DFT results

DFT (r2SCAN) predicts that the (11-20) surface of KScO2 [No. 194] (4.8 Å thick film) has a surface formation energy of 1.3 J m-2.